Formula, Space group, Case, Theory, BEEF-vdW energy relative to the lower-energy structure reported in its trial [meV per atom]
NiSiZr, F-43m, compare: structure, BEEF-vdW against the same structure, 133